Simulation summary

- the C54 TiSi2(001) / CsCl-type RhAl(110) junction, listed from the bottom up, matched at 5:8 surface cells, strained by up to 1%, each crystal's close-packed rows turned from the last one's by 23°, with a the shortest axis and c the longest: DFT-r2SCAN (remark: an idealized interface) net Bader charge on the lower TiSi₂ per unit interface area 2.0 e/nm², upper-RhAl net Bader charge per unit area -2.0 e/nm²